{"formula": "Ca₃Cu₂O₄Br₂", "sg": "I4/mmm, no. 139", "case": "sheet, 1 ML", "xc": "HSE06+D3(BJ)", "remark": "doubtful: it includes the strain energy of another functional's geometry", "formation energy per atom [eV per atom]": -1.97}
{"formula": "Pb₄Sn₄Se₂TeS₅", "sg": "Pm, no. 6", "xc": "PET-OMat-S (machine-learned potential)", "formation energy per atom [eV per atom]": -0.46}
{"formula": "Cs2Rb2HgBi2", "sg": "R-3m", "xc": "DFT-r2SCAN", "formation energy per atom [eV per atom]": -0.52}
{"formula": "In₄Cu₄Bi₃Sb", "sg": "P4̄3m, no. 215", "xc": "PET-OMat-S (machine-learned potential)", "formation energy per atom [eV per atom]": 0.07}